r2SCAN predicts that La4PtAu (P21/m) has a log-log slope of magnetic moment versus volume of 5.23 and an inverse volume compressibility of 36.7 GPa.
r2SCAN gives triclinic Ag₃TeS (P1̄) a shear modulus μ of 9.1 GPa, a Young's modulus (Y) of 24.7 GPa, a Poisson's ratio ν of 0.36, a density of 6.98 g/cm3, an inverse volume compressibility of 23.8 GPa and an elastic anisotropy (universal index) of 1.6.
r2SCAN+rVV10 gives monoclinic AgTlGeBr₄ (P2₁/m) an abs(CQ) for Ge of 36.2 MHz and a highest zero-field quadrupole resonance frequency of the Ge nuclei of 5.97 MHz.
r2SCAN predicts that La2Ni3InSi4 (P-4m2) has a product of resistivity and electron mean free path along the least favourable axis of 51.0 ×10⁻¹⁶ Ω m².